Calculated properties

tetragonal Al4CuRu in I4/mmm, neutral Al antisite on the Ru site, 24-atom cell by vdW-DF-cx -> electronic DOS in a window of about ±0.4 eV centered on the Fermi energy 0.396 states/eV per atom
orthorhombic WNb5C2N4 in Imm2, Nb-site Ti (site 1 of 3), 1 in 10 by r2SCAN+rVV10 -> electronic DOS in a window of about ±0.4 eV centered on the Fermi energy 0.373 states/eV per atom
monoclinic CuAu4Pd3 in C2/m, neutral Au vacancy (next to 4 Au, 3 Cu and 5 Pd), 32-atom cell by SCAN+rVV10 (remark: doubtful: the average over energy may be far from the value at the Fermi level itself, and can even change the other way) -> electronic DOS in a window of about ±0.4 eV centered on the Fermi energy 0.622 states/eV per atom
tetragonal GaMnGe in P4/nmm, Ge-site Si, 1 in 8 by r2SCAN (remark: doubtful: the cells may be in different spin or electronic states, so their differences needn't come from the stated change) -> electronic DOS in a window of about ±0.4 eV centered on the Fermi energy 0.418 states/eV per atom, DOS spin polarization near EF 20.86 %, total magnetization of the cell 19.66 Bohr magnetons, largest atomic spin magnetic moment 2.857 Bohr magnetons
rhombohedral Cu3Sr in R-3m, Cu-site Ag (site 1 of 2), 8.33% Ag by PBEsol -> electronic DOS in a window of about ±0.4 eV centered on the Fermi energy 0.398 states/eV per atom
IrPtNi2Al4 in Cm, Cu substituting for Ni (next to 8 Al, 4 Ir, 1 Ni and 1 Pt), 1 in 8 by HSE06 -> electronic DOS in a window of about ±0.4 eV centered on the Fermi energy 0.272 states/eV per atom
tetragonal TaHfSe in P4/nmm by rVV10 -> electronic DOS in a window of about ±0.4 eV centered on the Fermi energy 0.618 states/eV per atom
tetragonal Hf5Te4 in I4/m, Hf-site Li (13-fold site), 1 in 15 by PBEsol -> electronic DOS in a window of about ±0.4 eV centered on the Fermi energy 0.594 states/eV per atom